r²SCAN on HSE06 geometries predicts that the point defect Ir_Ga in gallium nitride GaN (charge -1, spin 3/2, about C3v symmetry, nucleus: Ga with 4 N at 1.90 to 1.97 Å, 3.15 Å from the atom with the most spin, mean of 3 alike) (remark: the isotropic part lacks core polarization; in a test radical the isotropic part was over 25% off the all-electron value) has an isotropic hyperfine parameter a(⁶⁹Ga) of 13.3 MHz and a dipolar hyperfine coupling T(⁶⁹Ga) (A∥ = A_iso + 2T) of -0.85 MHz.